DFT results

B$_{4}$As$_{3}$P [P$\bar{4}$3m, cubic] by DFT-LDA => formation energy -0.1 eV per atom
Ba$_{2}$CaPbTe$_{4}$ [P2/m, monoclinic] by RS-DDH => theoretical smallest direct gap 2.659 eV
Y2Ru2Ga [Immm] by HISS => elastic Debye temperature 298.2 K
Sc3Zr [Pmm2] by HISS+SOC => theoretical band gap 0.0 eV